Simulation summary

Formula & Symmetry & Functional & Shear modulus (Hill average) [GPa] & Young's modulus (Hill average) [GPa] & Highest zone-centre vibration of the computed cell [cm⁻¹] & Energy of mixing from GaAlAsSb and GaAlPSb in the P3m1 structure [meV/atom] & Poisson's ratio (Hill average) & Vickers hardness (empirical estimate) [GPa] \\
\hline
trigonal Al3Ga3As2PSb3 & P31m, #157 & PBE & 34.28 & 85.58 & 357.4 & -1.308 & 0.248 & 5.176 \\